orthorhombic NbNiB in Cmcm, No. 63 (compare: mixture) was studied in RPBE, where its bandgap computed using the RPBE functional equals 0.00 eV. Within RPBE, Ba2(BO3)(NO3) in Pmmn (compare: mixture) is found to have a bandgap computed using the RPBE functional of 1.49 eV.